DFT results

ωB97M-V//r2SCAN+rVV10 run on EtOH adsorbed on amorphous SiO2 with 4.1 F per nm², coverage 0.69 per nm², intact (remark: not checked against measurements; one small patch, and a learned potential made the glass; the surface is metastable, as it has a lower form) finished: adsorption energy, defined as E(adsorbate/surface) − E(surface) − E(free adsorbate) = -0.56 eV